DFT results

| formula | system | method | remark | ZPE-uncorrected reaction energy (electronic energies only) [eV] | thermodynamic driving force as ΔG of reaction at 200 °C, each gas at 1 bar [eV] | thermodynamic driving force as ΔG of reaction at 300 °C, each gas at 1 bar [eV] | thermodynamic driving force as ΔG of reaction at 400 °C, each gas at 1 bar [eV] |
|---|---|---|---|---|---|---|---|
| reaction Ni(EtCp)2(g) + 2 SiH4(g) → NiSi2(s) + 2 EtCpH(g) + 3 H2(g) | EtCpH: 1-ethylcyclopentadiene | r²SCAN+rVV10//rev-vdW-DF2 | this method missed its lab check, putting depositions too far uphill | -2.01 | -3.03 | -3.25 | -3.47 |
| balanced reaction Mo(CH₂CHCH₂)₄(g) + 24 N₂O(g) ⟶ Mo(s) + 24 N₂(g) + 10 H₂(g) + 12 CO₂(g) | - | rev-vdW-DF2 | this method missed its lab check, putting depositions too far uphill | -54.48 | -71.35 | -74.27 | -77.25 |
| reaction Ru(CH2CHCH2)2(cod)(g) + 28 H2O(g) → Ru(s) + 14 CO2(g) + 39 H2(g) | cod: 1,5-cyclooctadiene | optB88-vdW//rev-vdW-DF2 | this method missed its lab check, putting depositions too far uphill | 11.71 | -7.96 | -10.61 | -13.37 |
| reaction Ir(cod)Cp(g) + 1/2 chd(g) → Ir(s) + cod(g) + 1/2 C6H6(g) + CpH(g) | chd: 1,3-cyclohexadiene, cod: 1,5-cyclooctadiene | rev-vdW-DF2 | this method missed its lab check, putting depositions too far uphill | -0.24 | -1.19 | -1.38 | -1.56 |
| reaction IrCp(CO)2(g) + 3/2 Al(CH3)2Cl(g) → IrAl(s) + 1/2 AlCl3(g) + CpH(g) + 3/2 C2H2(g) + 2 CO(g) + 5/2 H2(g) | - | r²SCAN+rVV10//rev-vdW-DF2 | this method missed its lab check, putting depositions too far uphill | 4.71 | 1.24 | 0.65 | 0.06 |
| reaction Ru(C6H6)(chd)(g) + Al(CH3)3(g) + 3/14 H2(g) → RuAl(s) + chd(g) + 8/7 C6H6(g) + 15/7 CH4(g) | chd: 1,3-cyclohexadiene | r²SCAN+rVV10//rev-vdW-DF2 | this method missed its lab check, putting depositions too far uphill | -3.29 | -4.30 | -4.51 | -4.72 |
| reaction PtF6(g) + 5/2 SiH4(g) → PtSi(s) + 3/2 SiF4(g) + 5 H2(g) | - | rev-vdW-DF2 | this method missed its lab check, putting depositions too far uphill | -17.81 | -19.33 | -19.62 | -19.93 |
| the reaction MoI4(g) + 6 SiH3Cl(g) → MoSi2(s) + SiI4(g) + 3 SiCl2(g) + 9 H2(g) | - | RPBE//rev-vdW-DF2 | this method missed its lab check, putting depositions too far uphill | 1.26 | -2.21 | -2.85 | -3.49 |
| the reaction Ir(acac)(CO)2(g) + SiH2Cl2(g) → IrSi(s) + CH3C(O)CHCCH2(g) + 1/2 CO2(g) + 3/2 CO(g) + 2 HCl(g) + 1/2 H2O(g) | acac: acetylacetonate | r²SCAN+rVV10//rev-vdW-DF2 | this method missed its lab check, putting depositions too far uphill | 2.92 | 0.22 | -0.29 | -0.80 |
| reaction Rh(CH2CHCH2)3(g) + 9/2 N2H4(g) → Rh(s) + 9 HCN(g) + 12 H2(g) | - | RPBE//rev-vdW-DF2 | this method missed its lab check, putting depositions too far uphill | 8.25 | -5.05 | -7.18 | -9.33 |
| the reaction 8/3 Ti(CH3)Cl3(g) + 10/3 Al(CH3)3(g) → TiAl2(s) + 5/3 TiCl4(g) + 4/3 Al(CH3)2Cl(g) + 10 CH3(g) | - | RPBE//rev-vdW-DF2 | this method missed its lab check, putting depositions too far uphill | 15.51 | 10.43 | 9.54 | 8.66 |
| reaction Co(CH2CHCH2)(CO)3(g) + 4 SiH2I2(g) → CoSi2(s) + 2 SiI4(g) + CH3CHCH2(g) + 3 CO(g) + 7/2 H2(g) | - | optB88-vdW//rev-vdW-DF2 | this method missed its lab check, putting depositions too far uphill | 0.48 | -2.11 | -2.61 | -3.10 |
| the reaction Ti(N(CH3)2)2Cl2(g) + 3 SiH3N(CH3)2(g) → TiSi2(s) + 5 CH3NCH2(g) + SiCl2(g) + 7 H2(g) | - | RPBE//rev-vdW-DF2 | this method missed its lab check, putting depositions too far uphill | 7.51 | 0.93 | -0.21 | -1.36 |
| reaction W(CH3)6(g) + 2 SiH3CH3(g) → WSi2(s) + C2H6(g) + 6 CH4(g) | - | RPBE//rev-vdW-DF2 | this method missed its lab check, putting depositions too far uphill | -8.55 | -10.26 | -10.68 | -11.09 |
| the reaction 4 RuSi(s) + Si2H6(g) → 2 Ru2Si3(s) + 3 H2(g) | - | optB88-vdW//rev-vdW-DF2 | not checked against measurements | -1.76 | -2.69 | -2.86 | -3.04 |
| reaction 3 CuAl2(s) + Al(CH3)3(g) → Al4C3(s) + 3 CuAl(s) + 9/2 H2(g) | - | optB88-vdW//rev-vdW-DF2 | this method missed its lab check, putting depositions too far uphill | -0.52 | -2.57 | -2.83 | -3.10 |
| the reaction Ru(CO)5(g) + 6 AlH3(N(CH3)3)(g) → RuAl6(s) + 6 N(CH3)3(g) + 5 CO(g) + 9 H2(g) | - | RPBE//rev-vdW-DF2 | this method missed its lab check, putting depositions too far uphill | -0.28 | -8.60 | -10.20 | -11.80 |
| reaction Nb(N(CH3)2)5(g) + 2/3 Si3H8(g) → NbSi2(s) + 5 CH3NCH2(g) + 31/6 H2(g) | - | rev-vdW-DF2 | this method missed its lab check, putting depositions too far uphill | 4.42 | -2.13 | -3.29 | -4.46 |
| reaction Ti(CH3)2Cp2(g) + 3 Al(CH3)3(g) → Al3Ti(s) + 21/5 CpH(g) + 89/10 H2(g) | - | optB88-vdW//rev-vdW-DF2 | this method missed its lab check, putting depositions too far uphill | 6.73 | 1.04 | 0.15 | -0.74 |
| reaction 69/4 Mo3Si(s) + Mo(C6H6)2(g) → 23/4 Mo5Si3(s) + 12 Mo2C(s) + 6 H2(g) | - | RPBE//rev-vdW-DF2 | this method missed its lab check, putting depositions too far uphill | -1.47 | -6.05 | -6.69 | -7.35 |
| reaction Ru(Me-amd)2(CO)2(g) + SiH3CH3(g) → RuSi(s) + 2 CH3NCCH2(g) + 2 HCN(g) + 2 CO(g) + 4 H2(g) + CH4(g) | Me-amd: N,N'-dimethylacetamidinate | rev-vdW-DF2 | this method missed its lab check, putting depositions too far uphill | 7.36 | 0.29 | -0.96 | -2.21 |
| reaction 1/2 [Cu(Me-amd)]2(g) + 3 Al(CH3)3(g) → CuAl2(s) + Al(Me-amd)(CH3)2(g) + 7 CH3(g) | Me-amd: N,N'-dimethylacetamidinate | RPBE//rev-vdW-DF2 | this method missed its lab check, putting depositions too far uphill | 9.45 | 6.00 | 5.40 | 4.81 |
| reaction Rh(EtCp)(chd)(g) → Rh(s) + 35/4 C(s) + 17/4 CH4(g) | chd: 1,3-cyclohexadiene | r²SCAN+rVV10//rev-vdW-DF2 | this method missed its lab check, putting depositions too far uphill | -5.25 | -7.40 | -7.79 | -8.17 |
| the reaction 2 RuCp2(g) + 6 SiH3Cl(g) → Ru2Si3(s) + 3 SiCl2(g) + 10 C2H2(g) + 9 H2(g) | - | RPBE//rev-vdW-DF2 | this method missed its lab check, putting depositions too far uphill | 20.23 | 8.95 | 6.87 | 4.76 |